First-principles data

CuCdGaS₃ in Cm, point defect V_S[0] by r²SCAN -> vacancy-induced change in total magnetic moment 0.00 Bohr magnetons
α-SnWO₄, point defect V_Sn[0] by r²SCAN -> vacancy-induced change in total magnetic moment 0.00 Bohr magnetons
LaY2AuO6 in P-1, neutral O vacancy by r²SCAN -> vacancy-induced change in total magnetic moment 0.00 Bohr magnetons
SrLaMgFeO₆ in Cm, point defect V_O[0] by r²SCAN+rVV10 -> vacancy-induced change in total magnetic moment 1.33 Bohr magnetons
Mn₅FeCr₆N₁₂ in P4/mmm, point defect V_N[0] by r²SCAN -> vacancy-induced change in total magnetic moment 0.36 Bohr magnetons
Sr3BSbN2 in Pnma, neutral N vacancy by r²SCAN+rVV10 -> vacancy-induced change in total magnetic moment 1 Bohr magnetons
Sr₂ScRhO₆ in P2₁/c, point defect V_O[0] by r²SCAN -> vacancy-induced change in total magnetic moment -2 Bohr magnetons
K2MnAlO4 in I-4, neutral O vacancy by r²SCAN+U -> vacancy-induced change in total magnetic moment 0.00 Bohr magnetons
MgTiPt2 in Fm-3m, neutral Mg vacancy by r²SCAN -> vacancy-induced change in total magnetic moment 0.00 Bohr magnetons
Ti₄C₃N in Pm3̄m, point defect V_N[0] by r²SCAN -> vacancy-induced change in total magnetic moment 0.00 Bohr magnetons
Sr₉Sb₂Te₆ in P4̄m2, point defect V_Te[0] by r²SCAN+rVV10 -> vacancy-induced change in total magnetic moment 0.00 Bohr magnetons
TiVZnC in P6₃mc, point defect Vac_C[0] by r²SCAN -> vacancy-induced change in total magnetic moment 2.78 Bohr magnetons
Pt₃In₅ in I4/mmm, point defect V_Pt[0] by r²SCAN -> vacancy-induced change in total magnetic moment 0.00 Bohr magnetons
Y₅Zr₃N₈ in R3̄m, point defect V_N[0] by r²SCAN -> vacancy-induced change in total magnetic moment 0.00 Bohr magnetons
Mo₂₄N₁₃ in Pm, point defect V_N[0] by r²SCAN -> vacancy-induced change in total magnetic moment 0.00 Bohr magnetons
Ni₂Si₃ in P6₃/mmc, point defect V_Ni[0] by r²SCAN -> vacancy-induced change in total magnetic moment 0.00 Bohr magnetons
W2C in Pbcn, neutral C vacancy by r²SCAN -> vacancy-induced change in total magnetic moment 0.00 Bohr magnetons
Ba₇LaMnNb₁₅O₄₈ in P1, point defect V_O[0] by r²SCAN -> vacancy-induced change in total magnetic moment 2 Bohr magnetons
K₃Sr₂NbO₆ in Fddd, point defect V_Nb[0] by r²SCAN -> vacancy-induced change in total magnetic moment 1 Bohr magnetons
Cr₂GeC MAX phase in P6₃/mmc, point defect V_Ge[0] by GGA-PBEsol -> vacancy-induced change in total magnetic moment 0.90 Bohr magnetons
Li10Be3O8 in P2/c, neutral Be vacancy by r²SCAN -> vacancy-induced change in total magnetic moment 1.99 Bohr magnetons
Sc₂RhGa in Fm3̄m, point defect V_Ga[0] by r²SCAN -> vacancy-induced change in total magnetic moment 0.00 Bohr magnetons
Pb₃Ru₃O₁₁ in Pn3̄, point defect V_O[0] by r²SCAN -> vacancy-induced change in total magnetic moment -1.03 Bohr magnetons
Ac3BiS3 in P213, neutral S vacancy by r²SCAN+rVV10 -> vacancy-induced change in total magnetic moment 0.00 Bohr magnetons